Calculated properties

## Mg(OH)2 in No. 33
r2SCAN+D3 results
density: 2.57 g/cm³
energy above competing phases: 50 meV/atom
experiment: Mg(OH)2 (brucite, P-3m1): density = 2.377 g/cm³ (X-ray)

## NaCaScO3 in No. 12
r²SCAN results
volume: 12.1 Å³ per atom